First-principles data

When the band of the antisymmetric Mo-O stretch of O bonded to Mo and Si (mixed with the Si-O stretch of OH bonded to Si; one mode per cell) at the reacting site after the step O-H* + O-MoCl4* → (O)2MoCl3* + HCl (earlier: MoCl5 binds at O-H and loses Cl as HCl) on a-SiO₂ (4.1 OH/nm²) (1.5 nm² cell) is calculated with r2SCAN+rVV10 (remark: such values missed their lab check in r2SCAN+rVV10; one small patch, and a learned potential made the glass; the product may have lower forms), the harmonic vibrational frequency is 947 cm^-1 and the vibrational wavenumber in the harmonic approximation with hydrogen exchanged for deuterium is 941 cm^-1.
We ran r2SCAN+rVV10 on the band of the scissor of SiH2 bonded to Cl and Ge (one mode per cell) at the reacting site after the step SiH2Cl2(g) → SiH2Cl* + Cl* (at neighbouring atoms of two dimers in one row (bare Ge and bare Ge)) on Si(001)-(2×1) slab with the remaining surface sites passivated by hydrogen (2.4 nm² cell) (remark: the product may have lower forms) and found that its harmonic vibrational frequency is 921 cm^-1 and its vibrational wavenumber in the harmonic approximation with hydrogen exchanged for deuterium is 666 cm^-1.